PBE+D3(BJ) predicts that a two-dimensional structure of Bi3SbTe6 in Cm (2 layers) (remark: doubtful) has an ionization potential (IP) of 4.90 eV.
r²SCAN gives MgGa3 intermetallic in P63/mmc a cell parameter a of 5.815 Å and a cell length c of 4.908 Å.